Simulation summary

[r2SCAN meta-GGA] SiGe (space group F-43m) doped with Zn to 1.5×10²¹ cm⁻³ (6.25% substitution of Ge), long-range-ordered alloy, regularly spaced neutral dopants, constrained to the pristine r2SCAN cell (remark: not checked against measurements): SOC correction to E_V − E_F in a rigid-band model of the pristine host at equal hole density = 0.057 eV
[r2SCAN meta-GGA] ZnO (P63mc) with Hf on 6.25% of the Zn sites (2.6×10²¹ cm⁻³), periodic array of neutral dopants, at the undoped r2SCAN lattice, site symmetry 3m (remark: not checked against measurements; another form is close in energy, and other methods may prefer it): shift of the Fermi level relative to the conduction band edge due to spin-orbit coupling (rigid-band undoped host, same electron count) = 0.001 eV
[r2SCAN meta-GGA] Si3Ge (P-4m2) doped with tellurium to 3.8×10²⁰ cm⁻³ (3.12% of the germanium sites), long-range-ordered alloy, regularly spaced neutral dopants, constrained to the pristine r2SCAN cell (remark: not checked against measurements): shift of the Fermi level relative to the conduction band edge due to spin-orbit coupling (rigid-band undoped host, same electron count) = 0.000 eV
[r2SCAN meta-GGA] GaAlAs2 (P-4m2) doped with zinc to 3.4×10²⁰ cm⁻³ (3.12% of the gallium sites), long-range-ordered alloy, regularly spaced neutral dopants, constrained to the pristine r2SCAN cell (remark: not checked against measurements): SOC correction to E_V − E_F in a rigid-band model of the pristine host at equal hole density = 0.074 eV